Computed values

clean (100) surface of TiN, reaction Ru(tmm)(CO)3 → Ru(tmm)(CO)2* + CO* (Ru(tmm)(CO)3 = tricarbonyl(trimethylenemethane)ruthenium) at a full inhibitor layer of 1,3-diisopropylimidazol-2-ylidene (bound by IiPr → C9H15N2* + ½ H2; 1.7 per nm²), 1.78 nm² surface unit cell | optB88-vdW//r2SCAN+rVV10 (remark: not checked against measurements; its electronic state is in doubt) | ΔE, separated reactants → adsorbed products: -0.20 eV
uncovered cubic TaN(100) in a distorted form, MoO2Cl2 adsorbed on a full inhibitor layer of aniline (bound by aniline → C6H6N* + ½ H2; 3.9 per nm²), 1.54 nm² surface unit cell | transition-state theory on r2SCAN+rVV10 (remark: not checked against measurements; its electronic state is in doubt; the adsorbed precursor is ionized, so this holds only at about one per cell; the ideal slab's distortion is peculiar to this cell; with estimated vibrations) | activation energy for molecular desorption from the Arrhenius equation at 400 °C: 1.35 eV | log10(ν_des / s⁻¹) for desorption of the intact molecule at 400 °C: 16.4 | log10 of the molecular desorption rate constant in s⁻¹ at 250 °C: 3.4 | log10 of the molecular desorption rate constant in s⁻¹ at 400 °C: 6.4 | log10 of the molecular desorption rate constant in s⁻¹ at 550 °C: 8.2
clean molybdenum (110) surface, reaction MoF6 → MoF4* + F* + F* at a full inhibitor layer of trimethoxy(propyl)silane (bound by Si(nPr)(OMe)3 → SiC5H13O2* + CH2O* + ½ H2; 2.0 per nm²), 1.54 nm² surface unit cell | r2SCAN+rVV10 (remark: not checked against measurements; the inhibitors move aside, over an unknown barrier) | ΔE, separated reactants → adsorbed products: -3.80 eV
clean ruthenium (0001) surface, reaction C3H7O* + H2 → iPrOH + H* at a full inhibitor layer of isopropanol (bound by iPrOH → C3H7O* + ½ H2; 3.8 per nm²), 1.57 nm² surface unit cell | r2SCAN+rVV10 (remark: this method missed its lab check on layers' densities and losses) | ΔE, separated reactants → adsorbed products: -0.37 eV | ΔE_r for non-interacting reactants going to non-interacting products: 0.38 eV | E_des of the gaseous product: 0.75 eV
bare Co(0001), reaction Ru(acac)2(CO)2 → Ru(acac)2(CO)* + CO* (Ru(acac)2(CO)2 = bis(acetylacetonato)dicarbonylruthenium), 1.47 nm² cell | r2SCAN+rVV10 | Bader charge of the reacting Co atom at the transition state: 0.05 e | Bader charge of the reacting Ru atom at the transition state: 1.10 e | Bader charge of the reacting C atom at the transition state: 0.69 e
bare W(110), reaction [C4H9S]* + Ta(NMe2)5 → NMe2* + [C4H9S]Ta(NMe2)4 (Ta(NMe2)5 = pentakis(dimethylamido)tantalum) at a full inhibitor layer of butanethiol (bound by BuSH → C4H9S* + ½ H2; 6.1 per nm²), 1.48 nm² cell | r2SCAN+rVV10 (remark: not checked against measurements; a surface atom is drawn up, over an unknown barrier; an inhibitor lifts off the surface, over an unknown barrier; from a constrained structure, not a true saddle) | energy of the transition state with respect to the separated reactants: 9.53 eV | activation barrier from the adsorbed state: 10.08 eV
amorphous HfO2 with 6.7 × 10¹⁴ F atoms/cm², reaction HfCp(NMe2)3 → Hf(C5H5)(NMe2)2* + NMe2* (HfCp(NMe2)3 = (cyclopentadienyl)tris(dimethylamido)hafnium), in-plane cell area 1.19 nm², pressure of the gas 10 Pa | transition-state theory on HSE06-D3(BJ)//r2SCAN+rVV10 (remark: r2SCAN+rVV10 missed its lab check on sticking probabilities; a higher saddle may lie on the way; no saddle was found; one patch of a glass that a learned potential made; the product can fall back, so it assumes a further step that takes 1 s; the slab has a lower form) | common logarithm of the net per-site reaction rate in s⁻¹ at 150 °C, competition from other reactions ignored: 4.1 | common logarithm of the net per-site reaction rate in s⁻¹ at 250 °C, competition from other reactions ignored: 4.1 | common logarithm of the net per-site reaction rate in s⁻¹ at 350 °C, competition from other reactions ignored: 3.1 | common logarithm of the net per-site reaction rate in s⁻¹ at 450 °C, competition from other reactions ignored: 0.4
a-SiO2 slab with 4.1 surface OH per nm², reaction O-H* + AlHMe2 → O-AlHMe* + CH4 (AlHMe2 = hydridodimethylaluminium) at a full inhibitor layer of (dimethylamino)trimethylsilane (bound by SiMe3(NMe2) + H* → SiC3H9* + C2H7N; 2.8 per nm²), less one molecule per cell,, 1.45 nm² surface unit cell | r2SCAN+rVV10 (remark: one patch of a glass that a learned potential made; the slab has a lower form) | Bader charge of the reacting H atom at the transition state: 0.55 e | Bader charge of the reacting Al atom at the transition state: 2.40 e | Bader charge of the reacting C atom at the transition state: -0.67 e